First-principles data

Formula	System	Functional	Anharmonic fundamental wavenumber (along this mode alone) [cm-1]	Anharmonic first-overtone wavenumber [cm-1]	Anharmonic fundamental wavenumber (with D in place of both H) [cm-1]	Anharmonic H/D wavenumber ratio	Anharmonic change of the wavenumber (from the harmonic one) [%]
cubic GaP	hydrogen-hydrogen pair (H_i–H_i), charge 0, D2d symmetry, local vibrational mode: the highest of 3, mainly a stretch of H-H	r2SCAN	3806	7297	2757	1.381	-7.4